Simulation summary

ordered Ba0.5Sr0.5ZrO3 [Imm2], -2% uniaxial strain along [100]
functional: rSCAN
energy relative to the unstrained cell: 4.479 meV/atom
uniaxial stress, positive in tension: -4.799 GPa

Ti2PtSe6 [C2/m]
functional: r2SCAN+D3(BJ)
lattice constant a: 15.84 Å
lattice constant b: 3.607 Å
lattice constant c: 7.403 Å
density: 6.287 g/cm³
mean distance to the nearest neighbour: 2.523 Å
β of the conventional cell: 107.3 °

ordered LiVSe1.5S0.5 [P3m1], on the lattice of Li2Nb2Se3S
functional: CAM-B3LYP
calculated smallest direct gap: 2.625 eV

ReRu3 [P6_3/mmc]
functional: DFT (LDA)
remark: doubtful
density of states within about 0.2 eV of the Fermi level: 0.692 states/eV per atom

BaLaPt4 [F-43m]
functional: DFT-PBEsol
remark: without LO-TO splitting
highest zone-center phonon: 196 cm⁻¹

HfTaS2Se2 [C2/m], -1.5% biaxial strain in the (100) plane
functional: r2SCAN+D3(BJ)
volume: 21.7 Å³ per atom

Ti3Pd13 [P-6m2]
functional: EAM (force field)
elastic constant C44: 30.09 GPa
Poisson's ratio (Hill average): 0.388
longitudinal speed of sound in a polycrystal: 4.476 km/s
transverse speed of sound in a polycrystal: 1.917 km/s
elastic Debye temperature: 258.7 K

GaSeF [C2/m]
functional: vdW-DF-cx
calculated band gap: 2.04 eV

TaCoNiGa [F-43m], on the lattice of TaCoNiAl
functional: HSE12s
magnetic moment: 0.54 μB per atom

ordered ScSbSe1.5Te1.5 [Pm], at 1 GPa
functional: HSE06+D3
calculated smallest direct gap: 0.727 eV

Ba3As2S8 [P-3m1], +0.75% biaxial strain in the (0001) plane
functional: PET-MAD-S 1.6+D3(BJ) (machine-learned potential)
energy relative to the unstrained cell: 0.744 meV/atom
mean in-plane stress, positive in tension: 0.574 GPa

cubic Laves phase CaIr2
functional: DFT-PBEsol
lowest optical phonon at the zone centre (negative if imaginary): 66.67 cm⁻¹